Calculated properties

1. InSb (space group P3m1, trigonal), silicon dopant on an indium site, 1 in every 18 substituted: PBE unit cell dimension a 4.686 angstrom, c 7.621 angstrom, mean dopant–neighbour distance over the 4 closest atoms 2.682 angstrom, relative variation of the volume per atom -0.945 %
2. GeC3O8 (space group C2, monoclinic): PBEsol unit cell dimension a 5.909 angstrom, lattice parameter b 5.898 angstrom, c 6.113 angstrom
3. ordered TiSi0.75Ge0.25 (space group P2/m, monoclinic), tantalum dopant on a titanium site (site 1 of 2), 12.5% Ta substitution: PBEsol unit cell dimension a 4.331 angstrom, lattice parameter b 3.594 angstrom, c 7.549 angstrom, mean dopant–neighbour distance over the 12 closest atoms 2.791 angstrom, relative variation of the volume per atom 0.775 %
4. Hf2Ti2VN5 (space group I4mm, tetragonal), carbon dopant on a nitrogen site (next to 4 Hf and 2 Ti), 10% C substitution: PBEsol unit cell dimension a 3.070 angstrom, c 21.60 angstrom, mean dopant–neighbour distance over the 6 closest atoms 2.173 angstrom, relative variation of the volume per atom 0.716 %